Relaxed structures from a DFT study of Ta substituting for W at the (211) twin boundary in C11b WSi2

They can include metastable forms and reference structures, such as a clean host or a free molecule. Learned potentials proposed many of the starting structures, and made any amorphous part.

A periodic cell (Si108TaW53), relaxed in r2SCAN with the first 27 atoms held:
162
Lattice="9.3358 3.9674 0 -2.8725 7.9348 0 0 0 25.8618" pbc="T T T"
W 0.801 2.884 0
Si 3.208 4.11 0
Si 0.976 5.38 0
Si 8.158 5.38 0
W 2.955 6.852 0
Si -1.82 8.077 0
Si 5.362 8.077 0
Si 3.13 9.347 0
W 5.109 10.819 0
Si 2.856 1.69 1.214
Si 5.011 5.657 1.214
Si 7.165 9.625 1.214
W 5.042 3.079 1.57
W 0.015 7.047 1.57
W 7.197 7.046 1.57
Si 0.013 4.447 1.991
Si 7.195 4.447 1.991
Si 2.168 8.414 1.991
Si 0.013 4.447 23.871
Si 7.195 4.447 23.871
Si 2.168 8.414 23.871
W 5.042 3.079 24.292
W 0.015 7.047 24.292
W 7.197 7.046 24.292
Si 2.856 1.69 24.648
Si 5.011 5.657 24.648
Si 7.165 9.625 24.648
Si 0.036 1.905 2.444
Si 2.19 5.872 2.444
Si 4.344 9.84 2.444
W 2.144 3.313 2.954
W 4.298 7.28 2.955
W 6.452 11.248 2.955
Si 4.286 4.709 3.422
Si -0.741 8.676 3.422
Si 6.44 8.676 3.422
Si 4.316 2.174 3.86
Si -0.711 6.141 3.861
Si 6.47 6.141 3.861
W -0.718 3.568 4.338
W 6.463 3.568 4.337
W 1.437 7.536 4.338
Si 1.432 4.984 4.837
Si 8.613 4.984 4.838
Si 3.586 8.951 4.838
Si 1.445 2.44 5.264
Si 3.599 6.408 5.265
Si 5.753 10.375 5.265
W 3.595 3.836 5.762
W -1.432 7.803 5.762
W 5.749 7.803 5.763
Si -1.439 5.234 6.231
Si 5.743 5.235 6.231
Si 0.715 9.202 6.231
Si 5.749 2.698 6.693
Si 0.722 6.665 6.693
Si 7.904 6.665 6.694
W 0.716 4.096 7.154
W 7.896 4.096 7.154
W 2.871 8.064 7.156
Si 0.712 1.525 7.655
Si 2.867 5.494 7.657
Si 5.021 9.46 7.659
Si 2.879 2.948 8.086
Si -2.147 6.915 8.088
Si 5.034 6.917 8.087
W 5.028 4.364 8.581
W 0.003 8.33 8.579
W 7.181 8.331 8.581
Si -0.006 5.758 9.064
Si 7.177 5.758 9.066
Si 2.15 9.726 9.063
Si 0.024 3.222 9.5
Si 7.207 3.223 9.504
Si 2.177 7.192 9.503
W 0.01 0.653 9.952
W 2.17 4.623 9.96
W 4.322 8.588 9.966
Si 2.119 2.062 10.473
Si 4.276 6.029 10.481
Si 6.432 9.994 10.483
Si 4.299 3.49 10.933
Si -0.731 7.448 10.942
Si 6.453 7.451 10.939
W -0.727 4.842 11.351
W 6.446 4.853 11.356
W 1.422 8.823 11.35
Si -0.704 2.274 11.71
Si 1.453 6.238 11.711
Si 3.611 10.21 11.714
Ta 1.357 1.077 12.931
Si 3.355 2.565 12.931
Si 1.104 3.812 12.931
Si 8.285 3.814 12.93
W 3.509 5.06 12.931
Si -1.69 6.498 12.931
Si 5.488 6.517 12.931
Si 3.249 7.795 12.931
W 5.656 9.009 12.931
Si 3.611 10.209 14.148
Si -0.704 2.273 14.152
Si 1.453 6.238 14.151
W -0.727 4.842 14.511
W 6.445 4.852 14.506
W 1.422 8.823 14.512
Si 4.299 3.49 14.93
Si -0.731 7.448 14.921
Si 6.453 7.451 14.924
Si 2.119 2.062 15.389
Si 4.276 6.029 15.381
Si 6.431 9.994 15.379
W 0.01 0.653 15.91
W 2.17 4.623 15.902
W 4.321 8.588 15.896
Si 0.024 3.221 16.363
Si 7.206 3.222 16.359
Si 2.177 7.191 16.36
Si -0.006 5.758 16.798
Si 7.177 5.758 16.796
Si 2.15 9.726 16.799
W 5.028 4.364 17.281
W 0.002 8.33 17.283
W 7.181 8.331 17.281
Si 2.879 2.948 17.776
Si -2.148 6.915 17.774
Si 5.033 6.916 17.775
Si 0.712 1.525 18.207
Si 2.866 5.494 18.205
Si 5.021 9.46 18.203
W 0.716 4.096 18.708
W 7.895 4.095 18.709
W 2.871 8.063 18.706
Si 5.749 2.698 19.169
Si 0.722 6.665 19.169
Si 7.903 6.665 19.168
Si -1.439 5.234 19.631
Si 5.743 5.234 19.631
Si 0.715 9.202 19.631
W 3.595 3.836 20.1
W -1.433 7.803 20.1
W 5.749 7.803 20.099
Si 1.445 2.44 20.598
Si 3.599 6.408 20.597
Si 5.753 10.375 20.597
Si 1.432 4.984 21.025
Si 8.613 4.984 21.025
Si 3.586 8.951 21.025
W -0.718 3.568 21.525
W 6.464 3.568 21.525
W 1.437 7.536 21.524
Si 4.316 2.173 22.002
Si -0.711 6.141 22.002
Si 6.47 6.141 22.002
Si 4.286 4.709 22.439
Si -0.741 8.676 22.439
Si 6.441 8.676 22.439
W 2.144 3.313 22.907
W 4.299 7.28 22.907
W 6.453 11.247 22.907
Si 0.036 1.905 23.418
Si 2.19 5.872 23.418
Si 4.345 9.839 23.418

A periodic cell (Si108TaW53), relaxed in r2SCAN with the first 27 atoms held:
162
Lattice="9.3358 3.9674 0 -2.8725 7.9348 0 0 0 25.8618" pbc="T T T"
W 0.801 2.884 0
Si 3.208 4.11 0
Si 0.976 5.38 0
Si 8.158 5.38 0
W 2.955 6.852 0
Si -1.82 8.077 0
Si 5.362 8.077 0
Si 3.13 9.347 0
W 5.109 10.819 0
Si 2.856 1.69 1.214
Si 5.011 5.657 1.214
Si 7.165 9.625 1.214
W 5.042 3.079 1.57
W 0.015 7.047 1.57
W 7.197 7.046 1.57
Si 0.013 4.447 1.991
Si 7.195 4.447 1.991
Si 2.168 8.414 1.991
Si 0.013 4.447 23.871
Si 7.195 4.447 23.871
Si 2.168 8.414 23.871
W 5.042 3.079 24.292
W 0.015 7.047 24.292
W 7.197 7.046 24.292
Si 2.856 1.69 24.648
Si 5.011 5.657 24.648
Si 7.165 9.625 24.648
Si 0.033 1.904 2.447
Si 2.187 5.872 2.447
Si 4.341 9.839 2.447
W 2.139 3.312 2.956
W 4.295 7.279 2.956
W 6.449 11.246 2.956
Si 4.282 4.708 3.424
Si -0.745 8.676 3.424
Si 6.436 8.675 3.424
Si 4.311 2.172 3.861
Si -0.716 6.14 3.862
Si 6.464 6.14 3.862
W -0.723 3.567 4.341
W 6.458 3.568 4.34
W 1.431 7.535 4.338
Si 1.425 4.983 4.839
Si 8.605 4.982 4.84
Si 3.578 8.95 4.842
Si 1.437 2.438 5.267
Si 3.59 6.406 5.269
Si 5.746 10.373 5.267
W 3.587 3.834 5.763
W -1.442 7.802 5.764
W 5.74 7.801 5.764
Si -1.449 5.233 6.232
Si 5.732 5.233 6.233
Si 0.706 9.202 6.237
Si 5.738 2.695 6.698
Si 0.712 6.663 6.695
Si 7.892 6.662 6.695
W 0.703 4.094 7.155
W 7.884 4.094 7.161
W 2.861 8.066 7.157
Si 0.702 1.522 7.661
Si 2.856 5.494 7.657
Si 5.007 9.458 7.66
Si 2.866 2.949 8.091
Si -2.159 6.913 8.088
Si 5.021 6.912 8.091
W 5.016 4.361 8.589
W -0.014 8.327 8.582
W 7.164 8.328 8.58
Si -0.025 5.758 9.064
Si 7.162 5.755 9.066
Si 2.136 9.717 9.073
Si -0.005 3.215 9.498
Si 7.195 3.217 9.507
Si 2.167 7.178 9.516
W -0.007 0.642 9.973
Ta 2.139 4.604 10.026
W 4.314 8.588 9.975
Si 2.11 2.038 10.483
Si 4.274 6.027 10.497
Si 6.415 9.993 10.479
Si 6.438 7.45 10.935
Si -0.744 7.453 10.939
Si 4.307 3.477 10.957
W 6.451 4.849 11.364
W -0.768 4.854 11.354
W 1.414 8.825 11.375
Si -0.714 2.274 11.709
Si 1.428 6.279 11.748
Si 3.604 10.207 11.719
Si 1.12 3.832 12.843
W 1.356 1.076 12.937
Si 3.334 2.554 12.948
Si 8.293 3.82 12.914
Si -1.69 6.521 12.938
Si 5.499 6.519 12.934
Si 3.266 7.789 12.925
W 5.666 9.015 12.934
W 3.528 5.053 12.955
Si -0.671 2.275 14.143
Si 1.473 6.245 14.148
Si 3.626 10.21 14.149
W -0.706 4.85 14.492
W 6.473 4.854 14.503
W 1.441 8.824 14.513
Si 4.315 3.49 14.924
Si -0.712 7.454 14.92
Si 6.47 7.454 14.92
Si 2.138 2.062 15.38
Si 4.288 6.031 15.373
Si 6.447 9.994 15.374
W 0.03 0.653 15.894
W 2.183 4.625 15.902
W 4.339 8.589 15.896
Si 0.044 3.226 16.351
Si 7.223 3.224 16.356
Si 2.195 7.192 16.358
Si 0.01 5.759 16.792
Si 7.193 5.76 16.793
Si 2.165 9.729 16.797
W 5.045 4.366 17.276
W 0.015 8.333 17.276
W 7.199 8.333 17.271
Si 2.892 2.951 17.773
Si -2.134 6.917 17.771
Si 5.047 6.917 17.771
Si 0.724 1.527 18.2
Si 2.879 5.494 18.201
Si 5.034 9.461 18.201
W 0.726 4.097 18.703
W 7.909 4.098 18.702
W 2.882 8.065 18.704
Si 5.76 2.699 19.166
Si 0.733 6.666 19.165
Si 7.915 6.666 19.165
Si -1.429 5.235 19.628
Si 5.753 5.236 19.628
Si 0.726 9.203 19.629
W 3.604 3.837 20.096
W -1.423 7.804 20.095
W 5.759 7.805 20.095
Si 1.452 2.441 20.595
Si 3.607 6.409 20.595
Si 5.761 10.376 20.595
Si 1.439 4.984 21.022
Si 8.62 4.984 21.022
Si 3.593 8.952 21.023
W -0.712 3.569 21.522
W 6.47 3.569 21.522
W 1.443 7.537 21.522
Si 4.321 2.174 22
Si -0.706 6.142 22
Si 6.475 6.142 22
Si 4.29 4.71 22.438
Si -0.737 8.677 22.438
Si 6.445 8.677 22.438
W 2.147 3.313 22.905
W 4.302 7.281 22.905
W 6.456 11.248 22.905
Si 0.039 1.905 23.417
Si 2.193 5.873 23.417
Si 4.348 9.84 23.417

A periodic cell (Si108TaW53), relaxed in r2SCAN with the first 27 atoms held:
162
Lattice="9.3358 3.9674 0 -2.8725 7.9348 0 0 0 25.8618" pbc="T T T"
W 0.801 2.884 0
Si 3.208 4.11 0
Si 0.976 5.38 0
Si 8.158 5.38 0
W 2.955 6.852 0
Si -1.82 8.077 0
Si 5.362 8.077 0
Si 3.13 9.347 0
W 5.109 10.819 0
Si 2.856 1.69 1.214
Si 5.011 5.657 1.214
Si 7.165 9.625 1.214
W 5.042 3.079 1.57
W 0.015 7.047 1.57
W 7.197 7.046 1.57
Si 0.013 4.447 1.991
Si 7.195 4.447 1.991
Si 2.168 8.414 1.991
Si 0.013 4.447 23.871
Si 7.195 4.447 23.871
Si 2.168 8.414 23.871
W 5.042 3.079 24.292
W 0.015 7.047 24.292
W 7.197 7.046 24.292
Si 2.856 1.69 24.648
Si 5.011 5.657 24.648
Si 7.165 9.625 24.648
Si 0.038 1.905 2.445
Si 2.192 5.873 2.445
Si 4.347 9.84 2.445
W 2.147 3.314 2.955
W 4.301 7.281 2.955
W 6.457 11.249 2.956
Si 4.29 4.71 3.424
Si -0.736 8.677 3.424
Si 6.444 8.677 3.423
Si 4.32 2.175 3.862
Si -0.706 6.142 3.862
Si 6.475 6.142 3.861
W -0.712 3.57 4.339
W 6.469 3.57 4.338
W 1.442 7.536 4.339
Si 1.438 4.985 4.84
Si 8.62 4.985 4.838
Si 3.592 8.953 4.839
Si 1.452 2.441 5.267
Si 3.606 6.408 5.266
Si 5.76 10.376 5.266
W 3.602 3.837 5.763
W -1.422 7.805 5.767
W 5.758 7.805 5.762
Si -1.43 5.236 6.232
Si 5.75 5.237 6.234
Si 0.726 9.203 6.234
Si 5.758 2.698 6.697
Si 0.734 6.666 6.698
Si 7.914 6.667 6.694
W 0.726 4.097 7.158
W 7.909 4.099 7.154
W 2.88 8.065 7.156
Si 0.725 1.527 7.661
Si 2.878 5.495 7.663
Si 5.033 9.463 7.655
Si 2.893 2.949 8.089
Si -2.137 6.917 8.089
Si 5.044 6.917 8.088
W 5.044 4.372 8.579
W 0.014 8.331 8.589
W 7.195 8.334 8.582
Si 0.01 5.758 9.069
Si 7.189 5.763 9.062
Si 2.164 9.732 9.068
Si 0.04 3.221 9.504
Si 7.22 3.228 9.497
Si 2.199 7.192 9.514
W 0.023 0.654 9.965
W 2.182 4.612 9.963
W 4.345 8.592 9.957
Si 2.131 2.06 10.49
Si 4.29 6.023 10.482
Si 6.442 9.998 10.478
Si -0.728 7.454 10.942
Si 6.467 7.455 10.936
Si 4.312 3.479 10.961
W -0.727 4.844 11.356
W 6.473 4.86 11.352
Ta 1.463 8.809 11.421
Si -0.686 2.275 11.711
Si 1.479 6.217 11.715
Si 3.664 10.225 11.706
W 1.336 1.083 12.942
Si 1.098 3.825 12.937
Si 8.287 3.821 12.94
Si -1.687 6.52 12.925
Si 5.496 6.516 12.909
W 5.677 9.014 12.936
Si 3.318 2.564 12.956
W 3.51 5.05 12.956
Si 3.282 7.757 13.043
Si -0.711 2.272 14.147
Si 3.571 10.202 14.125
Si 1.444 6.248 14.153
W 6.434 4.849 14.499
W -0.741 4.855 14.502
W 1.4 8.82 14.542
Si 4.281 3.484 14.94
Si 6.443 7.448 14.92
Si -0.746 7.453 14.931
Si 2.105 2.058 15.384
Si 4.26 6.022 15.382
Si 6.413 9.992 15.373
W -0.005 0.649 15.894
W 2.151 4.619 15.902
W 4.302 8.581 15.877
Si 0.01 3.222 16.359
Si 7.19 3.217 16.35
Si 2.161 7.185 16.371
Si -0.02 5.757 16.798
Si 7.162 5.754 16.793
Si 2.134 9.724 16.808
W 5.017 4.361 17.28
W -0.018 8.328 17.29
W 7.166 8.329 17.272
Si 2.865 2.947 17.777
Si -2.162 6.914 17.774
Si 5.021 6.916 17.771
Si 0.698 1.523 18.204
Si 2.856 5.49 18.206
Si 5.009 9.457 18.201
W 0.702 4.094 18.705
W 7.885 4.093 18.701
W 2.862 8.062 18.705
Si 5.739 2.696 19.169
Si 0.711 6.663 19.17
Si 7.892 6.663 19.166
Si -1.449 5.232 19.63
Si 5.733 5.233 19.631
Si 0.705 9.2 19.634
W 3.586 3.835 20.099
W -1.443 7.801 20.099
W 5.74 7.802 20.095
Si 1.436 2.438 20.597
Si 3.592 6.406 20.598
Si 5.745 10.373 20.595
Si 1.424 4.982 21.024
Si 8.605 4.982 21.023
Si 3.579 8.95 21.025
W -0.724 3.567 21.522
W 6.458 3.568 21.523
W 1.431 7.535 21.523
Si 4.311 2.173 22.003
Si -0.717 6.14 22.002
Si 6.465 6.14 22.002
Si 4.282 4.708 22.44
Si -0.746 8.675 22.439
Si 6.436 8.675 22.439
W 2.14 3.311 22.906
W 4.295 7.279 22.906
W 6.448 11.246 22.905
Si 0.033 1.904 23.416
Si 2.188 5.871 23.418
Si 4.342 9.839 23.418

A slab (Si108TaW53), relaxed in r2SCAN with the first 27 atoms held:
162
Lattice="9.3358 3.9674 0 -2.8725 7.9348 0 0 0 38.05" pbc="T T F"
Si 0.029 4.459 16.328
Si 7.211 4.459 16.328
Si 2.183 8.426 16.328
W 5.057 3.091 16.752
W 0.03 7.058 16.752
W 7.212 7.058 16.752
Si 2.868 1.698 17.099
Si 5.023 5.665 17.099
Si 7.177 9.633 17.099
W 0.805 2.892 18.322
Si 3.208 4.113 18.301
Si 0.98 5.388 18.327
Si 8.161 5.387 18.327
W 2.959 6.859 18.322
Si -1.819 8.081 18.301
Si 5.363 8.081 18.301
Si 3.134 9.355 18.327
W 5.113 10.826 18.322
Si 2.838 1.694 19.545
Si 4.993 5.662 19.545
Si 7.147 9.629 19.545
W 5.024 3.082 19.888
W -0.003 7.05 19.888
W 7.179 7.05 19.888
Si 0.002 4.45 20.311
Si 7.183 4.449 20.311
Si 2.156 8.417 20.311
Si 1.235 6.333 6.495
Si 8.416 6.333 6.495
Si 3.389 10.3 6.495
W -0.725 4.82 7.057
W 6.456 4.82 7.057
W 1.429 8.787 7.057
Si 4.274 3.495 7.413
Si -0.753 7.462 7.413
Si 6.428 7.462 7.413
Si 2.178 2.006 7.846
Si 4.332 5.973 7.846
Si 6.487 9.94 7.846
W 0.004 0.66 8.361
W 2.158 4.628 8.361
W 4.313 8.595 8.361
Si 0.028 3.203 8.73
Si 7.209 3.203 8.73
Si 2.182 7.17 8.73
Si 0.004 5.776 9.274
Si 7.186 5.776 9.274
Si 2.159 9.744 9.274
W 5.041 4.365 9.784
W 0.014 8.332 9.784
W 7.196 8.332 9.784
Si 2.884 2.96 10.198
Si -2.143 6.928 10.198
Si 5.039 6.928 10.198
Si 0.731 1.537 10.645
Si 2.885 5.505 10.645
Si 5.04 9.472 10.645
W 0.737 4.107 11.154
W 7.918 4.107 11.154
W 2.891 8.074 11.154
Si 5.769 2.705 11.621
Si 0.742 6.672 11.621
Si 7.923 6.672 11.621
Si -1.421 5.253 12.089
Si 5.761 5.253 12.089
Si 0.734 9.221 12.089
W 3.608 3.849 12.567
W -1.419 7.816 12.567
W 5.763 7.816 12.567
Si 1.462 2.45 13.047
Si 3.616 6.418 13.047
Si 5.771 10.385 13.047
Si 1.448 4.995 13.471
Si 8.629 4.995 13.471
Si 3.602 8.963 13.471
W -0.699 3.582 13.981
W 6.483 3.582 13.981
W 1.456 7.549 13.981
Si 4.332 2.186 14.457
Si -0.694 6.153 14.457
Si 6.487 6.153 14.457
Si 4.301 4.723 14.889
Si -0.726 8.69 14.889
Si 6.455 8.69 14.889
W 2.158 3.326 15.372
W 4.313 7.293 15.372
W 6.467 11.26 15.372
Si 0.05 1.916 15.87
Si 2.204 5.884 15.87
Si 4.358 9.851 15.87
Si 0.023 1.91 20.77
Si 2.177 5.877 20.77
Si 4.331 9.844 20.77
W 2.129 3.316 21.281
W 4.284 7.284 21.28
W 6.438 11.251 21.28
Si 6.425 8.68 21.75
Si 4.271 4.712 21.75
Si -0.756 8.68 21.751
Si 4.302 2.175 22.185
Si -0.725 6.143 22.185
Si 6.457 6.143 22.184
W -0.732 3.571 22.658
W 6.449 3.571 22.658
W 1.422 7.539 22.658
Si 1.415 4.988 23.169
Si 8.597 4.989 23.168
Si 3.569 8.956 23.167
Si 1.431 2.443 23.59
Si 3.585 6.41 23.588
Si 5.741 10.378 23.588
W 3.579 3.841 24.088
W -1.448 7.808 24.088
W 5.735 7.808 24.087
Si -1.451 5.239 24.561
Si 5.731 5.239 24.558
Si 0.701 9.206 24.564
Si 5.731 2.699 25.026
Si 0.703 6.667 25.03
Si 7.887 6.666 25.028
W 0.7 4.1 25.482
W 7.884 4.1 25.482
W 2.856 8.067 25.478
Si 0.708 1.536 25.966
Si 2.86 5.503 25.96
Si 5.016 9.47 25.96
Si 2.859 2.951 26.438
Si -2.163 6.92 26.437
Si 5.016 6.92 26.43
W 5.014 4.357 26.894
W -0.013 8.323 26.901
W 7.169 8.322 26.898
Si -0.023 5.755 27.414
Si 7.163 5.753 27.404
Si 2.132 9.721 27.404
Si -0.021 3.205 27.866
Si 7.158 3.209 27.855
Si 2.128 7.179 27.86
W -0.014 0.647 28.281
W 2.136 4.615 28.269
W 4.285 8.582 28.265
Si 2.117 2.055 28.799
Si 4.282 6.033 28.77
Si 6.438 9.989 28.781
Si 4.306 3.454 29.304
Si 6.463 7.413 29.315
Si -0.728 7.416 29.352
W -0.743 4.866 29.692
W 6.425 4.872 29.684
W 1.398 8.847 29.692
Si -0.752 2.239 30.236
Si 1.428 6.224 30.221
Si 3.578 10.189 30.211
Si 8.54 3.725 30.624
Si 1.4 3.756 30.634
Si 3.52 7.718 30.649
W 3.573 5.086 30.98
W 5.704 9.031 30.984
Ta 1.413 1.097 31.14
Si 3.445 2.655 31.549
Si -1.626 6.507 31.572
Si 5.522 6.592 31.56

A slab (Si108TaW53), relaxed in r2SCAN with the first 27 atoms held:
162
Lattice="9.3358 3.9674 0 -2.8725 7.9348 0 0 0 38.05" pbc="T T F"
Si 0.029 4.459 16.328
Si 7.211 4.459 16.328
Si 2.183 8.426 16.328
W 5.057 3.091 16.752
W 0.03 7.058 16.752
W 7.212 7.058 16.752
Si 2.868 1.698 17.099
Si 5.023 5.665 17.099
Si 7.177 9.633 17.099
W 0.805 2.892 18.322
Si 3.208 4.113 18.301
Si 0.98 5.388 18.327
Si 8.161 5.387 18.327
W 2.959 6.859 18.322
Si -1.819 8.081 18.301
Si 5.363 8.081 18.301
Si 3.134 9.355 18.327
W 5.113 10.826 18.322
Si 2.838 1.694 19.545
Si 4.993 5.662 19.545
Si 7.147 9.629 19.545
W 5.024 3.082 19.888
W -0.003 7.05 19.888
W 7.179 7.05 19.888
Si 0.002 4.45 20.311
Si 7.183 4.449 20.311
Si 2.156 8.417 20.311
Si 1.235 6.332 6.495
Si 8.416 6.332 6.495
Si 3.389 10.3 6.495
W -0.725 4.819 7.058
W 6.456 4.819 7.058
W 1.429 8.787 7.058
Si 4.274 3.494 7.414
Si -0.753 7.462 7.414
Si 6.428 7.462 7.414
Si 2.178 2.005 7.846
Si 4.332 5.973 7.846
Si 6.487 9.94 7.846
W 0.004 0.66 8.361
W 2.158 4.627 8.361
W 4.313 8.595 8.361
Si 0.028 3.203 8.73
Si 7.209 3.203 8.73
Si 2.182 7.17 8.73
Si 0.004 5.776 9.274
Si 7.186 5.776 9.274
Si 2.159 9.743 9.274
W 5.041 4.364 9.784
W 0.014 8.332 9.784
W 7.196 8.332 9.784
Si 2.884 2.96 10.198
Si -2.143 6.928 10.198
Si 5.039 6.928 10.198
Si 0.731 1.537 10.645
Si 2.885 5.504 10.645
Si 5.04 9.472 10.645
W 0.737 4.106 11.155
W 7.918 4.106 11.155
W 2.892 8.074 11.155
Si 5.769 2.704 11.622
Si 0.742 6.672 11.622
Si 7.923 6.672 11.622
Si -1.421 5.253 12.09
Si 5.761 5.253 12.09
Si 0.734 9.22 12.09
W 3.608 3.849 12.567
W -1.419 7.816 12.567
W 5.763 7.816 12.567
Si 1.462 2.45 13.047
Si 3.616 6.418 13.047
Si 5.771 10.385 13.047
Si 1.448 4.995 13.471
Si 8.629 4.995 13.471
Si 3.602 8.962 13.471
W -0.699 3.582 13.981
W 6.483 3.582 13.981
W 1.456 7.549 13.981
Si 4.332 2.186 14.457
Si -0.694 6.153 14.458
Si 6.487 6.153 14.457
Si 4.301 4.723 14.888
Si -0.726 8.69 14.889
Si 6.455 8.69 14.889
W 2.158 3.325 15.372
W 4.313 7.293 15.372
W 6.467 11.26 15.372
Si 0.05 1.916 15.87
Si 2.204 5.884 15.87
Si 4.358 9.851 15.87
Si 0.023 1.909 20.769
Si 2.177 5.877 20.77
Si 4.331 9.844 20.77
W 2.13 3.316 21.281
W 4.284 7.284 21.281
W 6.438 11.251 21.281
Si 4.271 4.712 21.75
Si -0.756 8.679 21.75
Si 6.424 8.679 21.75
Si 4.302 2.176 22.185
Si -0.724 6.143 22.184
Si 6.456 6.143 22.184
W -0.731 3.571 22.657
W 6.448 3.571 22.658
W 1.422 7.539 22.658
Si 1.415 4.989 23.166
Si 8.597 4.988 23.166
Si 3.568 8.956 23.169
Si 1.432 2.443 23.588
Si 3.585 6.411 23.589
Si 5.74 10.378 23.588
W 3.579 3.842 24.089
W -1.445 7.809 24.09
W 5.734 7.809 24.087
Si -1.452 5.238 24.558
Si 5.729 5.239 24.561
Si 0.704 9.206 24.562
Si 5.729 2.7 25.033
Si 0.706 6.666 25.028
Si 7.884 6.665 25.024
W 0.703 4.099 25.48
W 7.881 4.1 25.477
W 2.855 8.068 25.484
Si 0.708 1.534 25.959
Si 2.859 5.505 25.965
Si 5.012 9.471 25.96
Si 2.864 2.95 26.433
Si -2.167 6.917 26.431
Si 5.012 6.92 26.437
W 5.011 4.359 26.901
W -0.005 8.322 26.909
W 7.165 8.321 26.893
Si -0.019 5.749 27.405
Si 7.16 5.752 27.401
Si 2.132 9.724 27.414
Si -0.021 3.205 27.852
Si 7.158 3.21 27.864
Si 2.128 7.184 27.875
W -0.018 0.643 28.262
W 2.14 4.608 28.274
W 4.279 8.586 28.279
Si 2.124 2.062 28.775
Si 4.287 6.024 28.785
Si 6.436 9.99 28.776
Si 4.311 3.463 29.347
Si -0.757 7.402 29.309
Si 6.471 7.413 29.311
W -0.754 4.864 29.674
W 6.448 4.882 29.685
Ta 1.38 8.838 29.834
Si -0.729 2.257 30.199
Si 1.425 6.191 30.207
Si 3.621 10.19 30.251
Si 8.561 3.741 30.641
Si 1.359 3.752 30.646
Si 3.591 7.701 30.653
W 1.405 1.112 30.99
W 3.565 5.089 31.009
W 5.757 9.027 30.999
Si -1.655 6.603 31.558
Si 5.569 6.566 31.553
Si 3.3 2.689 31.661
